AgGa$_{2}$AsSe$_{2}$ (space group I-4m2) was studied in HSE06 with spin-orbit coupling where it matters, averaged at 300 K, over all directions, where its HSE06 mean hole effective mass m$_{h}$* equals 0.41 m₀.

Within HSE06 with spin-orbit coupling where it matters, averaged at 300 K, over all directions, K2TeO3 (space group P-3) is found to have a HSE06 mean hole effective mass m$_{h}$* of 3.16 m₀.

Within HSE06 with spin-orbit coupling where it matters, averaged at 300 K, over all directions, calcite-type scandium orthoborate (space group R-3c) (carriers: holes) is found to have a HSE06 mean hole effective mass m$_{h}$* of 2.73 m₀.

Within HSE06 with spin-orbit coupling where it matters, averaged at 300 K, TeSe$_{4}$ (space group Cc) is found to have a HSE06 mean hole effective mass m$_{h}$* of 0.86 m₀.

Within HSE06 with spin-orbit coupling where it matters, averaged at 300 K, over all directions, epsilon-indium sulphide is found to have a HSE06 mean hole effective mass m$_{h}$* of 0.91 m₀.

Within HSE06 with spin-orbit coupling where it matters, averaged at 300 K, over all directions, Zn3BeTe4 (space group P-43m) is found to have a HSE06 mean hole effective mass m$_{h}$* of 0.48 m₀.

zinc aluminate spinel (space group Fd-3m) was studied in HSE06 with spin-orbit coupling where it matters, averaged at 300 K, over all directions, where its HSE06 mean hole effective mass m$_{h}$* equals 1.82 m₀.

BaLaCuTe$_{3}$ (space group Pnma) was studied in HSE06 with spin-orbit coupling where it matters, averaged at 300 K, over all directions, where its HSE06 mean hole effective mass m$_{h}$* equals 0.64 m₀.

Within HSE06 with spin-orbit coupling where it matters, averaged at 300 K, over all directions, Ba$_{2}$ZnAs$_{2}$ (space group Ibam) is found to have a HSE06 mean hole effective mass m$_{h}$* of 0.68 m₀.

cobalt phosphoselenide (space group Pbca) was studied in HSE06 with spin-orbit coupling where it matters, averaged at 300 K, where its HSE06 mean hole effective mass m$_{h}$* equals 0.45 m₀.

GaS$_{2}$ (space group P-1) was studied in HSE06 with spin-orbit coupling where it matters, averaged at 300 K, over all directions, where its HSE06 mean hole effective mass m$_{h}$* equals 2.89 m₀.

AgInSeS (space group I212121) was studied in HSE06 with spin-orbit coupling where it matters, averaged at 300 K, over all directions, where its HSE06 mean hole effective mass m$_{h}$* equals 0.70 m₀.